First-principles data

Formula & System & Method & Remark & Effective correlation energy U [eV] \\
\hline
O_i in a-InGaZnO₄ (quench rate 3 K/ps) & at a site where it rests at charge 0 as a peroxide ion, with O bonded to Ga at 1.92 Å, In at 2.22 Å, and O bonded to Ga at 1.94 Å, In at 2.14 Å & HISS & a learned potential made the glass; not checked against measurements, and a related check on crystals missed; a single hole may be bound too weakly; one site in one model & -0.73 \\